Formula  System  Method  Remark  Result
a C dangling bond (backed by three Si, a C adatom over a second-layer C) with added H near the interface of SiO2 on the polar faces of 4H-SiC  0.4 Å into the amorphous SiO2 from interface 1, the Si face, (0001), of 4H-SiC against SiO2  r²SCAN  one site in one model; this method missed its lab check  r(C-H) at charge 0 1.087 Å; harmonic ν(C-H) at charge state 0 3142 cm^-1; anharmonic ν̃(C–H) stretch, charge state 0 3026 cm^-1; harmonic ω(C-D) at charge state 0 2307 cm^-1; anharmonic ν(C-D), q = 0 2244 cm^-1
SiO2 on Si(001)  Si dangling bond (backed by three Si, a model of the Pb1 centre) with added CH3 near the interface, 0.7 Å into the Si from interface 2  r²SCAN  one site in one model; this method missed its lab check  r(C-H) at charge 0 1.088 Å; harmonic ν(C-H) at charge state 0 3104 cm^-1; anharmonic ν̃(C–H) stretch, charge state 0 2985 cm^-1; harmonic ω(C-D) at charge state 0 2279 cm^-1; anharmonic ν(C-D), q = 0 2215 cm^-1
gaseous BuPO3H2  name: butylphosphonic acid  ωB97X-D3(BJ)  -  r(C–H) 1.103 Å; carbon-carbon bond distance 1.530 Å; r(C–P) 1.787 Å; P-O bond length (min.) 1.469 Å; largest bond distance r(P–O) 1.605 Å; r(O–H) 0.967 Å
gaseous Cp  name: cyclopentadienyl radical  ωB97X-D3(BJ)  -  r(C–H) 1.082 Å; length of the shortest C-C bond 1.361 Å; longest bond distance R(C–C) 1.480 Å